Formula	Symmetry	System	Method	Density of states within about 0.2 eV of the Fermi level [states/eV per atom]
Cd3BaTe4	P4/mmm	at the lattice parameters of BaCa3Te4	r2SCAN	0.407